DFT results

[GAM] Cu3Ag2 (P4/nmm) (remark: doubtful: it includes the strain energy of another functional's geometry): ΔH_f = 0.09 eV per atom
[DFT-PBEsol] MnNi3Ga (C2/c): ΔH_f = -0.24 eV per atom
[DFT-PBEsol] ordered Cr3Sn0.75Si0.25 (Fm-3): ΔH_f = 0.07 eV per atom
[DFT-PBEsol] Fe2CrMn5Mo4 (C2/m): ΔH_f = -0.08 eV per atom
[DFT-PBEsol] TiVC (I-42d): ΔH_f = -0.59 eV per atom
[optPBE-vdW] In2AgAu8 (Immm) (remark: doubtful: it includes the strain energy of another functional's geometry): ΔH_f = -0.07 eV per atom
[DFT-PBEsol] RhTa (Pmma): ΔH_f = -0.47 eV per atom
[rMS-RPBEl] NbTiPbBaO6 (I4/mmm) (remark: doubtful: it includes the strain energy of another functional's geometry): ΔH_f = -2.42 eV per atom
[DFT-PBEsol] ordered Mo0.5W0.5Ru3Ge4 (R3): ΔH_f = -0.23 eV per atom
[optB86b-vdW] NbHf2CN2 (I4mm) (remark: doubtful: it includes the strain energy of another functional's geometry): ΔH_f = -1.45 eV per atom
[AM05] RuW5Ta6 (Immm) (remark: doubtful: it includes the strain energy of another functional's geometry): ΔH_f = -0.17 eV per atom
[WC] AgPt2Mg6 (P-3m1) (remark: doubtful: it includes the strain energy of another functional's geometry): ΔH_f = -0.48 eV per atom
[DFT (r2SCAN)] ZnKRbGe (Amm2): ΔH_f = -0.19 eV per atom
[SevenNet-0 (machine-learned potential)] Al2Ag5 (R-3m): ΔH_f = -0.03 eV per atom
[DFT (LDA)] SnAlS2 (I4/mcm): ΔH_f = -0.85 eV per atom
[DFT-PBEsol] IrFeV6 (Pm-3): ΔH_f = -0.35 eV per atom